Hf2TaSnS8 (P3m1), neutral Sn-on-Hf antisite (site 1 of 2), 48-atom cell / r2SCAN+D3(BJ) / average displacement of first-nearest-neighbor atoms away from the defect site: 0.026 angstrom / maximum change in position of a host atom: 0.032 angstrom
TiS₃ (P2₁/m), substitutional Hf on the Ti site (Hf_Ti), 1 in 8 / r2SCAN+D3(BJ) / ΔE_sub: -0.91 eV